The recoil ejection of Cl from the surface of Si0.5Ge0.5(100)-(2×1), with one H on each dimer atom, then modified (H replaced by Cl: 0.8 per nm²) (kick along the outward normal to the Cl atom, which has 1 Cl-Si bond to the surface and is outermost, 1.22 nm² cell at 0 K, one trajectory after a recoil of 4.978 eV) was studied in r2SCAN molecular dynamics, where its kinetic energy of Cl along the surface normal at t = 10.2 fs equals 4.08 eV, its kinetic energy of Cl along the surface normal at t = 22.52 fs equals 2.81 eV, its kinetic energy of Cl along the surface normal at t = 35.72 fs equals 1.88 eV, its kinetic energy of Cl along the surface normal at t = 53.32 fs equals 1.14 eV and its kinetic energy of Cl along the surface normal at t = 77.52 fs equals 0.76 eV.